Computed values

niobium disulphide (No. 160) by HSE06+D3(BJ) => N(E) within ~0.2 eV of E_F 0.454 states/eV per atom